Crystal	Symmetry	Method	Result
S2Sb	C2/m	r2SCAN+rVV10	average phonon frequency of the Sb atoms 103 1/cm; average phonon frequency of the S atoms 228 1/cm
O2SnV	C2/m	r2SCAN+U	average phonon frequency of the Sn atoms 106 1/cm; average phonon frequency of the V atoms 272 1/cm; average phonon frequency of the O atoms 401 1/cm
AuCsS3	C2/c	r2SCAN+rVV10	average phonon frequency of the Cs atoms 53 1/cm; average phonon frequency of the Au atoms 78 1/cm; average phonon frequency of the S atoms 238 1/cm
Cu2FeF6	P21/c	r2SCAN+U	average phonon frequency of the Cu atoms 198 1/cm; average phonon frequency of the Fe atoms 221 1/cm; average phonon frequency of the F atoms 279 1/cm
NiO4PtZn	Imma	r2SCAN+U	average phonon frequency of the Zn atoms 179 1/cm; average phonon frequency of the Ni atoms 240 1/cm; average phonon frequency of the Pt atoms 206 1/cm; average phonon frequency of the O atoms 492 1/cm
LiPrSn	P63mc	DFT (r2SCAN)	average phonon frequency of the Li atoms 316 1/cm; average phonon frequency of the Pr atoms 91 1/cm; average phonon frequency of the Sn atoms 100 1/cm
AsBO3	P21/c	r2SCAN+rVV10	average phonon frequency of the B atoms 892 1/cm; average phonon frequency of the As atoms 232 1/cm; average phonon frequency of the O atoms 503 1/cm
BiFeO6Pt	P-31c	r2SCAN+U	mean phonon frequency 348 1/cm; Debye temperature Θ_D based on the mean phonon frequency ⟨ω⟩ 667 K; maximum phonon gap width Δω_max 68 1/cm; vibrational energy at 0 K 64.7 meV/atom; constant-volume specific heat capacity at 298 K 0.312 kJ/(kg K)
Br8Cl2Sr5	P4/n	r2SCAN+rVV10	average phonon frequency of the Sr atoms 106 1/cm; average phonon frequency of the Br atoms 96 1/cm; average phonon frequency of the Cl atoms 166 1/cm
C2H12ClNNa2O8P2	P21/m	r2SCAN+rVV10	average phonon frequency of the Cl atoms 142 1/cm
F6TcTl2	P-3m1	DFT (r2SCAN)	average phonon frequency of the Tl atoms 43 1/cm; average phonon frequency of the Tc atoms 258 1/cm; average phonon frequency of the F atoms 270 1/cm
PaS8Sc3Tl3	R-3m	r2SCAN+rVV10	average phonon frequency of the Tl atoms 42 1/cm; average phonon frequency of the Sc atoms 201 1/cm; average phonon frequency of the Pa atoms 102 1/cm; average phonon frequency of the S atoms 218 1/cm
BF5Pd	P4/n	DFT (r2SCAN)	average phonon frequency of the Pd atoms 158 1/cm; average phonon frequency of the B atoms 889 1/cm; average phonon frequency of the F atoms 340 1/cm
Gd3O24Y13	C2	DFT (r2SCAN)	average phonon frequency of the Gd atoms 147 1/cm; average phonon frequency of the Y atoms 198 1/cm; average phonon frequency of the O atoms 398 1/cm
CsLuSe2	R-3m	r2SCAN+rVV10	average phonon frequency of the Cs atoms 64 1/cm; average phonon frequency of the Lu atoms 98 1/cm; average phonon frequency of the Se atoms 136 1/cm
LaRbS2	R-3m	r2SCAN+rVV10	average phonon frequency of the Rb atoms 80 1/cm; average phonon frequency of the La atoms 112 1/cm; average phonon frequency of the S atoms 196 1/cm